Sb in Ag at 280 °C
functional: PBEsol
relaxation volume per solute atom: 6.74 Å3
jump attempt frequency: 2.10 THz

Cd in Ag at 550 °C and +0.4 GPa
functional: PBEsol
remark: positive pressure is hydrostatic tension
relaxation volume per solute atom: 1.99 Å3
jump attempt frequency: 1.95 THz